When Ag$_2$BiAsO$_6$ in C2 is calculated with r2SCAN, the maximum zone-centre phonon frequency ω$_{max}$ of the modelled cell is 639.5 cm^-1.
We ran PET-MAD-S 1.6 (machine-learned potential) on V2ReCuAs2 in Imma and found that its maximum zone-centre phonon frequency ω$_{max}$ of the modelled cell is 343.4 cm^-1.
When In$_2$Al$_2$P$_3$As in Cmm2 is calculated with PET-OMat-S+D3(BJ) (machine-learned potential), the maximum zone-centre phonon frequency ω$_{max}$ of the modelled cell is 413.4 cm^-1.
We ran MACE-MPA-0 (machine-learned potential) on TaAu$_2$Ga in Cmmm and found that its maximum zone-centre phonon frequency ω$_{max}$ of the modelled cell is 129.7 cm^-1.